We ran RPBE ΔSCF on r2SCAN+rVV10 geometries on a surface Mo atom (bonded to 10 Mo, and to C of the adsorbate; level with the adsorbate-free surface's top heavy atom; one of 4 alike) beside reacted CF2 (split into CF (on Mo) and F (on Mo)) on bare Mo(110) (coverage 0.89 per nm²) (remark: its lab check passed, but had no case like this; other products may be lower) and found that its core-level Mo 3d5/2 binding energy (from the Fermi level, calibrated to one measured line) is 227.72 eV and its core-level Mo 3d5/2 binding-energy shift (relative to the substrate's own line) is -0.18 eV.